Relaxed structures from a DFT study of an O vacancy near the interface of amorphous Al2O3 on monolayer WSe2

They can include metastable forms and reference structures, such as a clean host or a free molecule. Learned potentials proposed many of the starting structures, and made any amorphous part.

A periodic cell (Al64H8O99Se32W16), relaxed in r2SCAN+rVV10:
219
Lattice="13.1978 0 0 0 11.4296 0 0 0 19.3007" pbc="T T T"
Se 4.042 1.1 1.539
Se 7.36 1.107 1.542
Se 4.047 6.78 1.526
Se 7.361 6.79 1.538
Se 2.388 9.665 1.529
Se 5.699 9.668 1.506
Se 9.01 9.67 1.542
Se 0.76 1.085 1.589
Se 10.654 1.096 1.592
Se 2.387 3.944 1.56
Se 5.7 3.942 1.554
Se 8.994 3.964 1.595
Se 12.285 3.975 1.619
Se 0.735 6.803 1.57
Se 10.647 6.827 1.595
Se 12.291 9.677 1.56
W 2.413 0.135 3.217
W 5.699 0.142 3.192
W 8.988 0.139 3.222
W 12.305 0.137 3.247
W 4.043 2.998 3.223
W 7.344 2.997 3.234
W 2.406 5.847 3.218
W 5.7 5.853 3.211
W 8.996 5.865 3.248
W 0.748 8.719 3.215
W 4.053 8.699 3.171
W 7.339 8.71 3.182
W 10.648 8.726 3.24
W 0.757 2.999 3.253
W 10.637 3.001 3.26
W 12.289 5.871 3.264
Se 2.429 9.642 4.85
Se 5.683 9.661 4.837
Se 0.769 1.084 4.898
Se 4.062 1.085 4.88
Se 7.332 1.083 4.886
Se 10.635 1.078 4.908
Se 2.408 3.953 4.909
Se 5.69 3.954 4.891
Se 8.979 3.951 4.918
Se 12.297 3.953 4.928
Se 0.766 6.816 4.885
Se 4.055 6.813 4.866
Se 7.332 6.829 4.881
Se 10.638 6.83 4.923
Se 8.962 9.656 4.863
Se 12.306 9.666 4.905
H 1.571 7.516 7.091
H 1.805 10.979 7.087
H 9.583 6.262 7.465
H 7.551 8.527 7.562
O 12.385 0.505 7.671
O 7.032 9.33 7.733
O 9.754 10.191 7.81
O 1.545 10.437 7.84
O 1.415 2.192 7.902
O 9.488 5.414 7.906
Al 10.668 0.318 8.06
O 6.888 6.071 8.098
O 1.46 7.526 8.056
O 9.129 1.061 8.168
O 6.643 0.433 8.328
O 11.667 3.172 8.304
O 7.052 3.325 8.26
O 12.095 5.934 8.345
O 4.383 7.464 8.321
O 4.265 1.812 8.372
Al 12.983 2.11 8.43
O 12.182 8.877 8.386
Al 8.071 10.851 8.355
O 4.339 4.589 8.46
Al 5.359 3.165 8.633
Al 5.521 8.854 8.642
Al 13.049 10.484 8.592
Al 5.345 6.039 8.749
Al 12.956 7.305 8.735
O 4.327 10.172 8.699
Al 10.939 4.686 8.799
Al 7.974 4.89 8.767
Al 5.073 0.33 9
Al 8.247 2.252 9.035
Al 2.597 1.92 9.078
Al 10.605 9.349 9.115
Al 2.827 7.251 9.173
O 9.307 3.626 9.444
Al 2.498 10.182 9.396
O 11.389 10.958 9.645
O 9.642 8.112 9.799
O 2.396 5.743 9.946
O 2.692 0.391 10.02
O 6.419 8.2 10.018
O 0.765 9.998 10.036
O 8.274 10.432 10.108
O 13.152 1.651 10.2
Al 3.644 4.466 10.226
O 2.945 8.613 10.297
O 2.472 3.071 10.454
O 5.238 3.352 10.46
O 5.021 5.923 10.542
O 0.237 7.336 10.47
O 7.762 1.684 10.603
O 7.596 4.913 10.597
O 10.595 5.44 10.601
O 5.051 0.618 10.734
Al 8.191 8.767 10.859
Al 11.938 0.644 11.114
Al 9.214 4.283 11.191
Al 1.045 5.873 11.153
Al 10.536 7.185 11.232
O 0.052 4.385 11.256
Al 0.001 9.068 11.34
Al 8.531 0.193 11.484
Al 6.192 1.746 11.479
Al 0.86 2.685 11.517
Al 6.048 4.689 11.538
O 11.447 8.741 11.549
O 10.218 0.826 11.611
Al 5.803 7.624 11.576
Al 3.457 0.573 11.678
O 8.896 7.35 11.898
O 10.509 3.352 12.002
Al 11.692 4.674 12.123
Al 2.981 8.609 12.083
O 12.586 10.711 12.232
O 6.885 8.891 12.269
O 9.177 9.972 12.411
O 6.979 0.416 12.497
O 1.769 0.954 12.545
O 3.529 10.327 12.47
O 12.504 1.759 12.601
O 6.505 3.174 12.566
O 1.966 6.159 12.565
O 6.43 6.238 12.637
O 11.531 6.417 12.63
O 4.378 7.704 12.637
O 1.28 8.794 12.583
O 4.18 1.792 12.86
O 4.444 4.7 12.943
O 8.711 4.83 13.018
Al 10.924 9.949 12.97
Al 10.56 1.876 13.146
O 1.706 3.402 13.085
Al 8.124 6.451 13.143
Al 0.209 0.437 13.504
Al 8.01 9.271 13.554
Al 7.984 3.324 13.781
O 12.132 4.254 13.814
Al 2.592 5.024 13.756
Al 4.976 6.353 13.781
Al 2.62 1.939 13.911
Al 5.139 3.147 13.875
O 10.85 0.011 13.994
Al 6.511 0.203 14.132
Al 3.685 10.449 14.218
Al 11.744 6.984 14.266
O 10.935 8.626 14.321
Al 1.101 8.892 14.315
Al 0.391 3.526 14.389
O 8.118 7.702 14.401
O 0.424 10.475 14.731
O 7.827 10.611 14.7
O 6.529 4.167 14.77
O 3.557 6.116 14.84
O 5.329 10.385 14.78
O 5.941 1.675 14.907
O 0.787 1.818 14.858
O 10.889 2.267 14.925
O 3.579 3.222 14.927
O 2.8 9.058 14.901
O 3.078 0.486 14.962
O 0.141 7.567 14.96
O 1.332 4.872 15.056
Al 11.12 4.014 15.314
O 5.845 6.915 15.382
O 11.037 5.92 15.49
Al 10.551 0.575 15.656
O 9.452 4.133 16.073
Al 7.539 7.53 16.118
Al 10.515 8.845 16.094
O 12.722 3.572 16.249
Al 4.421 6.408 16.325
O 8.933 1.105 16.41
O 9.841 10.375 16.398
Al 8.172 10.856 16.45
O 12.12 0.443 16.529
Al 6.621 4.598 16.461
Al 5.621 10.106 16.552
Al 0.095 10.514 16.562
Al 3.073 0.535 16.737
Al 6.008 1.715 16.679
Al 0.113 1.79 16.651
Al 3.588 3.489 16.697
Al 0.828 4.769 16.735
O 9.375 7.654 16.655
Al 2.945 8.933 16.731
Al 9.637 5.871 16.756
Al 0.102 7.74 16.786
O 7.043 9.12 16.776
O 7.726 5.887 16.882
O 12.08 9.014 16.887
Al 8.919 2.724 17.012
O 4.856 4.764 16.954
O 6.556 0.101 17.065
O 1.36 0.472 17.138
O 1.258 9.103 17.051
O 3.921 10.392 17.092
O 4.259 1.859 17.169
O 7.105 3.018 17.216
O 3.813 7.621 17.335
O 2.017 3.654 17.381
O 0.309 6.216 17.505
O 10.482 5.425 18.241
H 11.604 2.308 18.346
O 10.129 2.771 18.291
H 11.392 5.743 18.298
O 12.624 2.121 18.387
H 10.329 3.734 18.434
H 13.006 2.851 18.896

A periodic cell (Al64H8O99Se32W16, charge +2), relaxed in HSE06+D3(BJ):
219
Lattice="13.1978 0 0 0 11.4296 0 0 0 19.3007" pbc="T T T"
Se 0.703 0.502 1.645
Se 4.004 0.504 1.626
Se 7.311 0.504 1.638
Se 5.66 3.347 1.639
Se 2.356 3.357 1.65
Se 0.701 6.21 1.645
Se 4.003 6.2 1.615
Se 7.315 6.205 1.62
Se 2.346 9.07 1.626
Se 5.653 9.074 1.61
Se 8.963 9.077 1.63
Se 12.255 9.081 1.645
Se 10.606 0.511 1.692
Se 8.959 3.365 1.652
Se 12.232 3.383 1.707
Se 10.616 6.236 1.694
W 0.715 2.405 3.31
W 4.005 2.401 3.292
W 7.311 2.405 3.303
W 10.59 2.438 3.332
W 2.361 5.263 3.292
W 5.657 5.262 3.278
W 8.953 5.268 3.304
W 12.266 5.284 3.333
W 0.705 8.114 3.291
W 4.008 8.107 3.261
W 7.302 8.115 3.264
W 10.606 8.141 3.31
W 2.362 10.98 3.281
W 5.652 10.976 3.278
W 8.927 10.962 3.305
W 12.284 10.969 3.315
Se 0.738 0.503 4.947
Se 4.009 0.495 4.94
Se 7.281 0.495 4.95
Se 10.595 0.501 4.925
Se 5.649 3.361 4.941
Se 4.014 6.215 4.931
Se 7.295 6.224 4.926
Se 8.926 9.048 4.94
Se 2.373 9.064 4.918
Se 5.641 9.06 4.91
Se 2.367 3.363 4.957
Se 8.934 3.381 4.975
Se 12.27 3.371 4.974
Se 0.729 6.218 4.963
Se 10.603 6.237 4.958
Se 12.269 9.066 4.961
H 1.577 8.292 7.238
H 1.833 11.076 7.266
H 9.568 6.465 7.413
Al 10.579 0.444 7.453
H 7.574 8.786 7.493
O 12.3 0.597 7.745
O 7.043 9.511 7.844
O 9.743 10.33 7.772
O 1.375 2.151 7.925
O 9.472 5.623 7.854
O 9.158 1.22 8.036
O 1.451 7.697 7.989
O 1.568 10.514 7.999
O 6.835 6.232 8.05
O 7.109 3.452 8.185
O 11.745 3.385 8.313
O 4.361 4.537 8.321
O 12.083 6.134 8.306
O 4.391 7.538 8.282
O 4.284 1.823 8.367
O 12.214 9.071 8.395
Al 8.092 11.045 8.4
O 6.673 0.641 8.45
Al 12.938 2.199 8.463
Al 5.433 3.143 8.568
Al 5.277 6.043 8.622
Al 10.945 4.875 8.712
Al 7.95 5.052 8.655
Al 12.954 7.494 8.688
Al 5.557 8.884 8.707
Al 13.047 10.657 8.76
O 4.383 10.201 8.861
Al 2.617 1.933 9.041
Al 8.335 2.412 8.967
Al 5.092 0.388 9.105
Al 2.814 7.322 9.072
Al 10.64 9.591 9.105
O 9.335 3.84 9.352
Al 2.546 10.221 9.588
O 2.297 5.772 9.727
O 9.732 8.334 9.825
O 11.494 10.975 9.855
Al 3.598 4.527 10.023
O 2.828 0.474 10.061
O 8.394 10.644 10.147
O 13.152 1.715 10.222
O 6.426 8.354 10.151
O 0.813 10.13 10.189
O 2.486 3.15 10.375
O 5.391 3.36 10.393
O 4.851 5.86 10.384
O 0.217 7.43 10.448
O 2.908 8.53 10.357
O 7.561 5.098 10.476
O 7.991 1.871 10.6
O 10.601 5.639 10.573
O 5.224 0.729 10.823
Al 8.251 8.977 10.842
Al 1.01 5.919 10.975
Al 9.169 4.535 11.054
Al 11.99 0.655 11.168
Al 10.588 7.368 11.238
O 0.04 4.468 11.255
Al 6.379 1.94 11.398
Al 5.999 4.862 11.371
Al 0.034 9.144 11.41
Al 8.708 0.376 11.545
Al 0.939 2.74 11.472
Al 3.606 0.673 11.702
O 11.532 8.817 11.707
Al 5.807 8.096 11.777
O 10.37 1.008 11.927
O 10.371 3.553 11.927
O 8.944 7.632 11.883
Al 11.645 4.822 12.028
Al 2.771 8.007 12.086
O 2.101 6.314 12.332
O 6.959 9.274 12.322
O 3.631 10.504 12.439
O 12.59 10.838 12.417
O 1.839 1.117 12.493
O 6.607 3.392 12.549
O 6.416 6.491 12.529
O 9.296 10.197 12.469
O 7.231 0.769 12.598
O 12.671 1.89 12.595
O 1.292 8.823 12.649
O 11.58 6.465 12.652
O 4.208 1.993 12.837
O 4.444 4.815 12.828
O 8.665 5.159 12.834
O 4.382 7.807 12.753
Al 10.981 2.324 13.032
O 1.73 3.563 13.012
Al 8.095 6.768 13.049
Al 10.993 9.945 13.105
Al 0.397 0.549 13.494
Al 8.112 9.544 13.6
O 11.946 4.08 13.712
Al 2.623 5.119 13.662
Al 5.09 3.296 13.759
Al 7.749 4.028 13.779
Al 5.082 6.313 13.787
Al 2.659 2.084 13.863
Al 6.551 0.399 14.142
Al 3.711 10.534 14.136
Al 0.357 3.645 14.287
Al 11.69 7.015 14.296
O 10.798 8.51 14.28
O 7.987 7.931 14.359
Al 1.106 9.05 14.363
O 6.283 4.632 14.629
O 10.815 10.847 14.647
O 0.871 1.976 14.806
O 6.048 1.963 14.841
O 10.85 2.127 14.787
O 1.198 5.118 14.832
O 3.59 6.198 14.777
O 5.357 10.6 14.762
O 0.507 10.663 14.758
O 7.867 10.823 14.791
O 3.14 0.627 14.882
O 3.553 3.431 14.856
O 2.806 9.206 14.94
O 8.928 3.733 14.971
O 0.075 7.734 14.962
Al 10.967 3.928 15.34
O 10.865 5.832 15.406
O 5.892 6.946 15.587
Al 10.524 0.661 15.865
Al 10.521 9.376 15.898
O 12.754 3.675 16.107
Al 7.586 7.785 16.105
Al 4.309 6.586 16.328
O 8.854 1.308 16.414
Al 6.522 5.052 16.354
Al 8.678 2.991 16.531
Al 0.745 5.032 16.542
O 9.407 8.056 16.513
Al 5.604 10.332 16.529
Al 3.108 0.684 16.64
Al 0.203 1.959 16.592
Al 5.957 1.972 16.62
Al 3.588 3.721 16.625
Al 0.102 10.727 16.567
Al 8.123 11.057 16.585
O 12.153 0.713 16.68
O 7.976 6.028 16.687
Al 9.761 6.378 16.731
Al 0.022 7.992 16.772
Al 2.907 9.131 16.758
O 6.988 9.322 16.805
O 12.066 9.313 16.78
O 9.759 10.621 16.886
O 1.421 0.619 17.038
O 7.001 3.371 17.014
O 4.809 4.977 16.965
O 6.485 0.356 17.051
O 4.211 2.079 17.08
O 10.226 3.62 17.08
O 1.222 9.285 17.077
O 3.924 10.563 17.084
O 2.047 4.101 17.261
O 3.67 7.755 17.337
O 0.111 6.399 17.372
H 10.431 4.353 17.738
H 11.533 6.019 18.145
O 10.581 5.831 18.158
H 1.14 3.224 18.329
O 0.395 2.565 18.37
H 12.869 2.922 18.908

A periodic cell (Al64H8O99Se32W16, charge +2), relaxed in HSE06+D3(BJ):
219
Lattice="13.1978 0 0 0 11.4296 0 0 0 19.3007" pbc="T T T"
Se 3.989 0.44 1.639
Se 3.986 6.132 1.63
Se 7.298 6.137 1.646
Se 2.327 9.002 1.636
Se 5.638 9.008 1.628
Se 0.683 0.437 1.656
Se 7.294 0.439 1.658
Se 10.585 0.447 1.708
Se 2.341 3.293 1.664
Se 5.644 3.283 1.659
Se 8.938 3.303 1.677
Se 12.211 3.322 1.725
Se 0.677 6.142 1.663
Se 10.588 6.165 1.728
Se 8.945 9.01 1.654
Se 12.231 9.013 1.663
W 0.699 2.342 3.321
W 3.986 2.337 3.308
W 7.292 2.339 3.325
W 2.342 5.198 3.306
W 5.636 5.197 3.298
W 8.932 5.201 3.337
W 0.686 8.048 3.304
W 3.989 8.041 3.273
W 7.282 8.049 3.287
W 10.586 8.073 3.334
W 2.344 10.914 3.288
W 5.634 10.911 3.295
W 8.912 10.899 3.326
W 12.263 10.906 3.328
W 10.572 2.371 3.351
W 12.246 5.218 3.356
Se 10.58 0.439 4.946
Se 3.991 6.153 4.948
Se 2.355 8.999 4.927
Se 5.618 8.995 4.927
Se 0.723 0.439 4.952
Se 3.988 0.429 4.953
Se 7.263 0.428 4.968
Se 2.349 3.299 4.97
Se 5.627 3.295 4.961
Se 8.917 3.309 4.999
Se 12.255 3.301 4.99
Se 0.712 6.154 4.98
Se 7.27 6.16 4.953
Se 10.586 6.171 4.987
Se 8.908 8.984 4.96
Se 12.254 9.004 4.974
H 1.573 8.244 7.224
H 1.868 11.049 7.186
Al 10.597 0.435 7.519
H 9.58 6.437 7.454
H 7.55 8.743 7.482
O 12.34 0.606 7.67
O 9.722 10.318 7.735
O 7.027 9.483 7.815
O 1.388 2.2 7.879
O 9.477 5.599 7.901
O 1.588 10.497 7.921
O 9.151 1.21 8.042
O 1.447 7.668 7.99
O 6.849 6.249 8.088
O 7.115 3.472 8.195
O 4.269 1.854 8.349
O 11.711 3.356 8.275
O 4.353 4.566 8.311
O 4.382 7.55 8.27
O 12.205 9.033 8.326
O 6.638 0.608 8.38
Al 12.952 2.216 8.405
O 12.083 6.097 8.356
Al 8.067 11.034 8.351
Al 5.423 3.171 8.544
Al 5.275 6.063 8.614
Al 13.058 10.623 8.648
Al 7.954 5.063 8.705
Al 12.951 7.47 8.692
Al 5.537 8.9 8.689
Al 10.942 4.84 8.763
O 4.362 10.215 8.835
Al 2.597 1.964 9.029
Al 8.349 2.428 8.956
Al 10.635 9.552 9.038
Al 5.07 0.405 9.063
Al 2.812 7.322 9.08
O 9.36 3.814 9.417
Al 2.538 10.229 9.537
O 11.484 10.987 9.707
O 2.293 5.785 9.76
O 9.721 8.317 9.79
O 2.775 0.487 10.024
Al 3.6 4.536 10.034
O 6.407 8.381 10.146
O 0.8 10.102 10.085
O 8.343 10.624 10.102
O 13.154 1.769 10.174
O 2.904 8.548 10.345
O 2.47 3.167 10.374
O 5.356 3.399 10.375
O 4.854 5.892 10.375
O 7.908 1.875 10.545
O 7.58 5.087 10.508
O 0.188 7.449 10.457
O 10.592 5.612 10.638
O 5.165 0.768 10.779
Al 8.203 8.963 10.783
Al 11.973 0.703 11.015
Al 0.987 5.941 10.995
Al 9.191 4.496 11.132
Al 10.57 7.392 11.237
O 0 4.508 11.28
Al 6.315 1.977 11.362
Al 5.996 4.893 11.356
Al 0.015 9.203 11.37
Al 8.642 0.389 11.454
Al 0.887 2.784 11.483
O 10.32 1.041 11.642
Al 3.543 0.712 11.666
O 11.499 8.885 11.689
Al 5.781 8.131 11.775
O 8.926 7.693 11.873
O 10.356 3.538 12.141
Al 11.623 4.845 12.146
Al 2.748 8.041 12.076
O 12.646 10.893 12.232
O 6.945 9.291 12.328
O 2.069 6.36 12.356
O 3.596 10.547 12.41
O 7.174 0.805 12.531
O 1.777 1.171 12.487
O 6.564 3.431 12.528
O 6.412 6.54 12.529
O 9.278 10.285 12.468
O 12.605 1.974 12.578
O 1.264 8.867 12.622
O 11.469 6.57 12.677
O 4.361 7.839 12.741
O 4.175 2.015 12.815
O 4.411 4.849 12.802
O 8.635 5.214 12.851
O 1.727 3.621 13.017
Al 11.006 10.148 12.998
Al 10.874 2.034 13.088
Al 8.092 6.827 13.051
Al 0.264 0.602 13.462
Al 8.111 9.602 13.582
Al 5.045 3.328 13.736
Al 2.644 5.167 13.666
Al 2.617 2.112 13.85
Al 7.681 4.087 13.758
O 12.094 4.397 13.821
Al 5.097 6.327 13.781
O 11.03 0.218 14.031
Al 6.488 0.459 14.068
Al 3.692 10.578 14.103
Al 0.408 3.737 14.318
Al 11.662 7.178 14.286
Al 1.092 9.101 14.333
O 8.081 7.99 14.384
O 10.893 8.829 14.364
O 6.208 4.712 14.604
O 5.344 10.638 14.721
O 0.434 10.689 14.725
O 7.844 10.948 14.701
O 0.843 2.04 14.81
O 6.023 2.016 14.807
O 3.625 6.245 14.773
O 3.12 0.659 14.865
O 10.84 2.432 14.852
O 3.549 3.449 14.856
O 1.318 5.14 14.927
O 2.791 9.253 14.908
O 8.765 3.789 14.992
O 0.067 7.792 14.975
Al 11.076 4.143 15.33
O 10.84 6.017 15.425
O 5.918 7.032 15.583
Al 10.607 0.81 15.685
Al 7.588 7.801 16.115
Al 10.549 9.165 16.102
O 12.78 3.76 16.192
Al 6.533 5.043 16.347
Al 4.345 6.632 16.319
O 9.852 10.675 16.372
Al 8.177 11.158 16.448
O 8.982 1.372 16.509
Al 8.689 3.051 16.528
Al 5.651 10.385 16.48
Al 3.121 0.717 16.619
O 12.163 0.743 16.61
Al 0.211 2.011 16.585
Al 5.954 2.009 16.588
Al 3.6 3.749 16.623
Al 0.821 5.056 16.614
Al 0.135 10.772 16.555
O 7.945 6.047 16.733
O 9.39 8.01 16.676
Al 2.942 9.175 16.72
O 7.069 9.406 16.742
Al 9.745 6.298 16.837
Al 0.095 8.02 16.792
O 12.094 9.312 16.898
O 6.541 0.411 16.982
O 1.43 0.651 17.018
O 6.993 3.381 17.025
O 10.129 3.954 17.023
O 4.82 5.014 16.955
O 1.259 9.347 17.047
O 3.967 10.602 17.049
O 4.223 2.1 17.069
O 2.081 4.075 17.335
O 3.682 7.796 17.319
O 0.216 6.449 17.418
H 10.491 4.424 17.818
O 10.718 5.978 18.241
H 11.665 6.166 18.16
O 0.396 2.532 18.393
H 1.159 3.172 18.369
H 12.883 2.902 18.94

A periodic cell (Al64H8O99Se32W16, charge +1, net moment 1 μB), relaxed in HSE06+D3(BJ):
219
Lattice="13.1978 0 0 0 11.4296 0 0 0 19.3007" pbc="T T T"
Se 4.138 6.558 1.549
Se 5.785 9.441 1.537
Se 0.843 0.867 1.604
Se 4.133 0.873 1.565
Se 7.443 0.878 1.571
Se 10.736 0.876 1.612
Se 2.481 3.718 1.581
Se 5.79 3.714 1.579
Se 9.086 3.73 1.613
Se 0.829 6.58 1.595
Se 7.449 6.563 1.561
Se 10.741 6.593 1.611
Se 2.477 9.442 1.553
Se 9.094 9.443 1.562
Se 12.382 9.454 1.582
Se 12.376 3.758 1.659
W 4.134 2.771 3.232
W 7.435 2.77 3.245
W 2.5 5.623 3.227
W 5.79 5.627 3.219
W 0.841 8.497 3.225
W 4.136 8.473 3.185
W 7.43 8.48 3.194
W 10.735 8.5 3.239
W 2.5 11.34 3.224
W 5.785 11.344 3.207
W 9.074 11.339 3.232
W 0.852 2.775 3.261
W 10.723 2.777 3.274
W 9.084 5.635 3.25
W 12.384 5.654 3.277
W 12.391 11.346 3.251
Se 5.77 9.428 4.834
Se 0.858 0.86 4.888
Se 4.148 0.86 4.878
Se 7.42 0.854 4.883
Se 10.716 0.851 4.9
Se 2.502 3.73 4.904
Se 5.779 3.729 4.886
Se 9.068 3.729 4.915
Se 12.391 3.73 4.92
Se 0.865 6.595 4.882
Se 4.148 6.586 4.864
Se 7.422 6.597 4.875
Se 10.723 6.609 4.909
Se 2.514 9.423 4.856
Se 9.055 9.424 4.861
Se 12.392 9.442 4.891
H 1.451 7.434 7.051
H 1.827 11.074 7.101
H 9.569 6.262 7.393
O 12.397 0.584 7.679
H 7.458 8.603 7.715
O 6.962 9.428 7.817
O 9.718 10.279 7.784
O 1.569 10.531 7.85
O 1.45 2.238 7.947
O 9.469 5.462 7.907
Al 10.668 0.397 8.013
O 1.359 7.583 8.003
O 9.157 1.161 8.172
O 6.884 6.179 8.162
O 4.256 7.548 8.186
O 11.69 3.242 8.343
O 7.077 3.444 8.294
O 12.168 8.962 8.345
O 6.673 0.578 8.374
Al 13.009 2.184 8.435
O 12.035 6.01 8.388
Al 8.048 10.938 8.386
O 4.322 1.957 8.473
O 4.415 4.761 8.573
Al 5.359 8.965 8.569
Al 13.064 10.544 8.554
Al 5.4 3.328 8.73
Al 12.898 7.383 8.735
O 4.3 10.352 8.709
Al 10.911 4.735 8.808
Al 7.957 4.999 8.797
Al 5.388 6.327 8.926
Al 8.262 2.348 9.024
Al 10.595 9.437 9.045
Al 5.123 0.466 9.093
Al 2.645 2.03 9.121
Al 2.75 7.354 9.088
Al 2.505 10.322 9.417
O 9.318 3.736 9.491
O 11.388 11.015 9.618
O 2.343 5.872 9.917
O 5.994 8.061 9.9
O 9.761 8.262 9.942
O 0.752 10.117 10.031
O 2.781 0.508 10.091
O 8.291 10.535 10.118
O 13.187 1.749 10.22
Al 3.628 4.636 10.235
O 2.904 8.702 10.254
O 2.476 3.224 10.451
O 0.172 7.44 10.471
O 7.841 1.812 10.613
O 5.329 3.405 10.559
O 7.595 5.041 10.662
O 10.589 5.515 10.684
O 4.937 5.95 10.68
O 5.204 0.669 10.85
Al 12.016 0.649 11.039
Al 1.008 5.979 11.134
Al 9.186 4.403 11.214
Al 8.493 9.05 11.178
O 0.015 4.479 11.255
Al 10.62 7.277 11.313
Al 8.66 0.324 11.449
Al 0.016 9.182 11.362
Al 0.891 2.848 11.468
O 10.344 1.007 11.575
Al 6.312 1.886 11.559
Al 6.04 4.768 11.607
Al 5.726 7.663 11.552
Al 3.584 0.622 11.74
O 11.521 8.808 11.751
O 9.017 7.524 12.031
Al 2.994 8.683 12.042
Al 11.658 4.757 12.14
O 6.839 8.985 12.142
O 10.368 3.468 12.175
O 12.65 10.836 12.21
O 9.226 10.19 12.344
O 1.952 6.19 12.536
O 3.636 10.347 12.468
O 7.319 0.743 12.649
O 1.895 0.926 12.611
O 12.636 1.868 12.644
O 1.311 8.868 12.573
O 6.614 3.343 12.698
O 6.401 6.353 12.686
O 11.578 6.47 12.683
O 4.353 7.774 12.687
O 4.237 1.908 12.875
O 4.446 4.754 13.017
Al 10.854 9.992 13.028
Al 10.852 1.926 13.067
O 1.738 3.436 13.051
O 8.698 5.118 13.164
Al 8.063 6.742 13.184
Al 0.345 0.465 13.458
Al 2.563 5.07 13.729
O 12.137 4.25 13.783
Al 4.934 6.395 13.838
Al 6.993 9.477 13.828
Al 2.687 1.949 13.922
Al 5.13 3.205 13.914
O 10.844 0.101 13.971
Al 7.895 3.872 14.073
Al 3.809 10.366 14.215
Al 7.542 1.06 14.344
Al 0.408 3.517 14.318
Al 11.675 7.09 14.295
Al 1.087 8.937 14.302
O 7.748 7.949 14.439
O 10.848 8.707 14.39
O 0.415 10.526 14.702
O 7.753 10.763 14.729
O 10.698 2.35 14.812
O 3.481 6.164 14.843
O 5.403 9.858 14.759
O 3.262 0.448 14.944
O 6.029 1.8 14.948
O 0.898 1.863 14.865
O 6.378 4.371 14.892
O 2.759 9.088 14.912
O 3.573 3.221 14.966
O 1.301 4.872 15.032
O 0.075 7.649 14.958
Al 11.07 4.067 15.22
O 10.927 5.92 15.427
Al 10.556 0.67 15.613
O 5.727 6.919 15.563
O 9.154 4.163 15.733
O 8.651 1.227 15.974
Al 10.425 8.988 16.121
O 12.606 3.581 16.185
Al 7.432 7.588 16.177
O 12.144 0.587 16.445
Al 4.237 6.424 16.38
Al 5.6 10.108 16.541
Al 0.071 10.602 16.516
O 9.789 10.568 16.498
Al 8.064 10.839 16.469
Al 6.428 4.727 16.602
Al 9.521 5.923 16.65
O 9.305 7.712 16.572
Al 3.078 0.505 16.701
Al 5.903 1.753 16.705
Al 0.248 1.9 16.663
Al 3.441 3.462 16.715
Al 0.691 4.782 16.668
Al 2.87 8.957 16.729
Al 8.725 2.79 16.812
Al 0.033 7.818 16.783
O 7.661 5.942 16.933
O 12.008 9.107 16.881
O 7.066 9.204 16.86
O 1.186 9.17 17.036
O 6.476 0.141 17.084
O 1.375 0.473 17.095
O 4.652 4.785 17.05
O 3.919 10.373 17.07
O 4.174 1.868 17.197
O 6.98 3.095 17.232
O 1.782 3.486 17.265
O 0.214 6.248 17.424
O 3.592 7.596 17.397
O 10.004 2.633 17.962
O 10.326 5.263 18.054
H 10.221 3.559 18.224
H 11.21 5.604 18.21
H 11.664 2.161 18.27
O 12.65 2.105 18.374
H 12.907 2.814 18.98
